First-principles data

Formula & System & Theory & Remark & Stable charge with the Fermi level at the VBM of Si0.75Ge0.25 [e] & Stable charge with the Fermi level at the CBM of Si0.75Ge0.25 [e] \\
\hline
single germanium vacancy near the boundary between SiO₂ and (110) Si₀.₇₅Ge₀.₂₅ pseudomorphically strained to silicon & 4.6 Å into the Si0.75Ge0.25 from interface 2, at a site bonded to 4 Si & HSE06 & one site in one model; shallow levels aren't counted; the defect moves or rebonds away from this site & 1 & -2 \\